formula & system & theory & remark & stable charge state at the Si VBM [e] & q(E$_F$ = E$_C$), Si [e] \\
\hline
interstitial O near the HfO$_2$/Si(001) interface & 0.6 Å into the Si from interface 2, the lower (001) face of Si against HfO2, bonded to 2 Si at charge +2, bonded to 2 Si at charge 0 & HISS & one site in one model; shallow levels aren't counted & 2 & 0.00 \\
Si_3≡Si• + O near the interface of SiO$_2$ on Si(001), with the SiO$_2$ nitrided & 1.4 Å into the Si from interface 1 & TASK & one site in one model; shallow levels aren't counted; a lower structure may be missing; the passivant also bonds to other atoms; the defect moves or rebonds away from this site & 0.00 & -1 \\
interstitial H near the interface of HfO2/SiO2 on Si(110) & 6.5 Å into the Si from interface 1, the upper (110) face of Si against SiO2, bonded to 2 Si at charge +1, bonded to 1 Si at charge -1 & HSE06 & one site in one model; shallow levels aren't counted & 1 & -1 \\
Pt on Si's site with added H near the interface of Si4O5N2 on Si(001) & 3.4 Å into the Si from interface 1 & HSE06 & one site in one model; shallow levels aren't counted & 1 & -1 \\